Calculations on Co at the Zr position (Co_Zr) in baddeleyite (zirconia) with DD-RSH-CAM (remark: this method missed its lab check on levels) yield an emission FWHM at room temperature for electron capture in charge state -1 of 0.75 eV. Calculations on Ce at the Hf position (Ce_Hf) in m-hafnium oxide with HSE (remark: not checked against measurements) yield a FWHM at room temperature of the luminescence from hole capture by a centre of charge -1 of 0.69 eV. With DD-RSH-CAM, we obtain for Co on Si's site in diamond cubic Si in Fd-3m (remark: may be too deep; this method missed its lab check on levels) a FWHM at room temperature of the luminescence from hole capture by a centre of charge -1 of 0.20 eV. Calculations on Sn at the As position (Sn_As) in CuAu-ordered Ga₀.₅Al₀.₅As (an ordered alloy) with HSE (remark: a lower state may be missing; not checked against measurements) yield an emission FWHM at room temperature for electron capture in charge state 0 of 0.28 eV. With HSE, we obtain for Cr in an interstitial position (Crᵢ) in tetragonal barium titanate in P4mm (remark: the perfect host is probably unstable at 0 K; a lower state may be missing; this method missed its lab check on levels) an emission FWHM at room temperature for electron capture in charge state +3 of 0.71 eV. Calculations on Si at the Al position (Si_Al) in YAG (YAG) (on the 24d site with 4 O neighbours at a mean 1.77 Å) with DD-RSH-CAM (remark: this method missed its lab check on levels) yield a FWHM at room temperature of the luminescence from hole capture by a centre of charge 0 of 0.68 eV. With HSE, we obtain for W on Hf's site in HfZrO4 in P-1 (an ordered alloy) a FWHM at room temperature of the luminescence from hole capture by a centre of charge +1 of 0.65 eV. Calculations on Cu at the Mg position (Cu_Mg) in normal spinel magnesium aluminate with HSE (remark: this method missed its lab check on levels) yield a FWHM at room temperature of the luminescence from hole capture by a centre of charge -1 of 0.74 eV. With DD-RSH-CAM, we obtain for Zr on B's site in BN in F-43m (remark: not converged with the cell's size; this method missed its lab check on levels) a FWHM at room temperature of the luminescence from hole capture by a centre of charge 0 of 0.60 eV. With DD-RSH-CAM, we obtain for Nb at the Zr position (Nb_Zr) in PZT 50/50 in R3m (remark: this method missed its lab check on levels) a FWHM at room temperature of the luminescence from hole capture by a centre of charge 0 of 0.69 eV. Calculations on C in an interstitial position (Cᵢ) in corundum (alumina) with HSE (remark: a lower state may be missing; this method missed its lab check on levels) yield a FWHM at room temperature of the luminescence from hole capture by a centre of charge -1 of 1.00 eV. Calculations on Pt in an interstitial position (Ptᵢ) in 3C-silicon carbide in F4̄3m with HSE (remark: a lower state may be missing; this method missed its lab check on levels) yield a FWHM at room temperature of the luminescence from hole capture by a centre of charge 0 of 0.38 eV. With DD-RSH-CAM, we obtain for S at the O position (S_O) in rutile germanium dioxide (remark: a charge may not be stable) an emission FWHM at room temperature for electron capture in charge state +1 of 0.66 eV. Calculations on Ag on Si's site in β-Si3N4 in P63/m with HSE yield a FWHM at room temperature of the luminescence from hole capture by a centre of charge -3 of 0.61 eV. Calculations on F on Se's site in cristobalite-like GeSe2 in I-42d with DD-RSH-CAM (remark: this method missed its lab check on levels) yield an emission FWHM at room temperature for electron capture in charge state 0 of 0.47 eV. With HSE, we obtain for Ru in an interstitial position (Ruᵢ) in anatase titanium dioxide in I4₁/amd (remark: a lower state may be missing; the guest may have taken a host atom's site; this method missed its lab check on levels) an emission FWHM at room temperature for electron capture in charge state +5 of 0.64 eV.